| Formula | Space group | Case | Method | Remark | Result | observed |
|---|---|---|---|---|---|---|
| orthorhombic Sr₄Zn₃Ga | Pmm2 | - | HISS | - | atomic volume 32.5 Å³/atom | - |
| orthorhombic Hf₂S₂TeSe | Imm2 | - | r2SCAN meta-GGA | - | density of states N(E) averaged over approximately E_F ± 0.4 eV 0.067 states/eV per atom | - |
| tetragonal Ba₂InO₃Br | P4/nmm | - | MACE-MPA-0 (machine-learned potential) | - | atomic volume 21.3 Å³/atom | - |
| monoclinic CH₅NS₂ | Pc | at a pressure of 4 GPa | HSE06+D3 | - | atomic volume 10.8 Å³/atom | - |
| hcp aluminum | - | [0001]–[112̄0] shear strain: +5.4% | HSEsol | - | theoretical band gap E_g 0.00 eV | unstrained Al (Fm-3m): band gap = 0 eV (a metal, no gap) |
| In5GaSb6 | P3m1 | at 8 GPa | r2SCAN meta-GGA | - | atomic volume 30.0 Å³/atom | - |
| hexagonal LaFCl₂ | P6₃/mmc | - | rev-vdW-DF2 | - | theoretical min. direct gap 4.376 eV | - |
| tetragonal Nb₃Au₂ | I4/mmm | uniaxial strain ε = -3% along [001] | r2SCAN meta-GGA | - | density of states N(E) averaged over approximately E_F ± 0.2 eV 0.613 states/eV per atom; strain energy 11.05 meV per atom; applied uniaxial stress (σ > 0 for tension) -6.697 GPa | - |
| hexagonal BaAuSn | P6₃/mmc | - | PET-OMat-S (machine-learned potential) | - | frequency of the lowest Γ-point optical mode (negative values denote imaginary frequencies) 27.84 cm⁻¹ | - |
| orthorhombic C₄H₆O₂ | Fdd2 | - | r2SCAN+D3(BJ) | doubtful | m_h* (harmonic average over directions) 4.709 m₀ | - |
| tetragonal CuFeSb | P4/nmm | - | DFT (PBEsol) | - | polycrystalline longitudinal sound velocity 4.555 km/s; isotropic aggregate V_S 2.375 km/s; Debye temperature (elastic) 318.6 K | - |
| orthorhombic Mg₃NiO₄ | Cmmm | - | DFT (PBEsol) | - | atomic volume 9.2 Å³/atom | - |
| cubic MoCu₃S₄ | P4̄3m | same cell size and shape as MoCu₃Se₄ | r2SCAN meta-GGA | - | magnetization M 0.12 μB per atom | - |
| hexagonal NbW₃Se₆Te₂ | P6̄m2 | - | DFT-LDA | - | density of states N(E) averaged over approximately E_F ± 0.4 eV 0.258 states/eV per atom | - |
| stannite copper cadmium tin sulfide | - | uniaxial strain ε = +0.5% along [100] | r2SCAN meta-GGA | - | strain energy 0.055 meV per atom; applied uniaxial stress (σ > 0 for tension) 0.206 GPa | - |
| NaCuS | Pnma | on the lattice of AgCuS | DFT (PBEsol) | - | average distance from each atom to its closest neighbor 2.451 Å; avg. NN distance at the Na site (2 neighbors) 2.907 Å | - |